| Crystal | System | Functional | Remark | NQCC C_Q for ¹⁷O [MHz] |
|---|---|---|---|---|
| non-crystalline InGaZnO4 formed by cooling at 3 kelvin per picosecond | O atom (bonded to 3 Ga; 3.84 Å from the defect) at interstitial H (charge -1; as H on metal; nearest metals In at 1.7 Å, Zn at 2.5 Å, Ga at 2.7 Å, Ga at 2.7 Å and Ga at 3.6 Å) | HSE06 on r²SCAN geometries | such values missed their lab check; a learned potential made the glass; usually not the lowest form at this charge; includes a lasting rearrangement of the glass | 3.50 |